DFT results

half-Heusler YNiSb, temperature: 600, carriers: electrons, doping: 19 by AMSET, without screening, in r²SCAN with spin-orbit coupling -> μ_e (AMSET, 600 K) 75 cm² V⁻¹ s⁻¹, S (AMSET, n_e = 10¹⁹ cm⁻³, T = 600 K) -382 μV K⁻¹, (S²σ)_max (n-type, T = 600 K, AMSET) 134.2 μW/(cm K²)
PbSn₃O₈ (space group Immm, No. 71) by Boltzmann equation in r²SCAN -> wave-like tunneling fraction of the lattice thermal conductivity at room temperature from the Boltzmann transport equation with r2SCAN 1.19 %, r2SCAN Boltzmann-transport lattice thermal conductivity anisotropy (highest/lowest direction) at room temperature 1.50, minimum over directions of the lattice thermal conductivity κ_l at room temperature from r2SCAN Boltzmann transport 20.73 W/mK, mean relative phonon linewidth at room temperature (BTE, r2SCAN) 0.90 %, directionally averaged lattice contribution to the thermal conductivity at room temperature (DFT, r2SCAN) 24.5 W/mK
WMo₂ (space group Fmmm, No. 69) by r2SCAN -> cell volume per atom 16 Å³/atom
Y2GaTe (space group R-3m), temperature: 300 by r2SCAN (remark: without scattering by electrons; metallic, and in good metals electrons carry most of the heat; the lattice part leaves out scattering by electrons, so may be too high) -> largest eigenvalue of κ_lat (r2SCAN, phonon BTE, T = 300 K) 10.25 W/mK, average lattice thermal conductivity κ_L at room temperature without isotope scattering (Boltzmann transport equation, r2SCAN) 9.00 W/mK, κ_lat along the a axis at room temperature from the phonon Boltzmann equation in r2SCAN 8.22 W/mK, r2SCAN lattice thermal conductivity κ_L in the b direction at room temperature from the phonon Boltzmann equation 8.22 W/mK, c-axis κ_lat at room temperature from first-principles Boltzmann transport (r²SCAN) 10.25 W/mK
CaCo2Ge2 (space group I4/mmm) by r2SCAN -> net spin moment 0.0 μ_B/atom
Ti₄SiC₂(113) slab (space group Cmcm, No. 63) by r2SCAN -> surface energy 2.3 J/m2
CoAs2 (space group P21/c) by DD-r²SCANH with spin-orbit coupling -> calculated band-gap energy 0.3 eV; vs measured: band gap = 0.35 eV (thermal gap, approximate)
Mg₃Ge₉B₃₆C (space group R3m, No. 160) by PBEsol -> net spin moment 0.0 μ_B/atom
NiZr₂N₂ (space group I4/mmm, No. 139) by r2SCAN -> formation energy -1.6 eV per atom
CuGa₅Se₈ (space group P4̄2m, No. 111) by HSE06 -> lattice thermal conductivity along the a axis at room temperature from the Boltzmann transport equation with HSE06 7.01 W/mK, bb component of the lattice thermal conductivity tensor at room temperature (BTE with HSE06 force constants) 7.01 W/mK, lattice thermal conductivity along the c axis at room temperature (BTE, HSE06) 3.96 W/mK, cutoff MFP giving half of the total lattice thermal conductivity at room temperature by the BTE with the HSE06 hybrid functional 101.3 nm, Tr(κ_L)/3 of the isotope-pure crystal at room temperature from the phonon Boltzmann equation with HSE06 6.11 W/mK, Γ_4ph/Γ_total of heat-carrying modes (300 K, BTE, HSE06) 9.4 %
ordered GeSe₀.₅S₀.₅ (space group Pmc2₁, No. 26) by r²SCAN+D4 -> formation energy -0.2 eV per atom
Hf₂Ge (space group I4/mcm, No. 140) by r2SCAN -> ρ_0λ 19.1 10⁻¹⁶ Ω m², (ρλ)_min (best transport axis) 11.0 10⁻¹⁶ Ω m², (ρλ)_max (worst axis) 30.2 10⁻¹⁶ Ω m², spin polarization of the current (negative for minority spin) 0.00 %